tetragonal Ba2Cu3LuO6 (space group P4/mmm), +2% biaxial strain in the (110) plane | DFT (LDA) | calculated band gap E_g 0.00 eV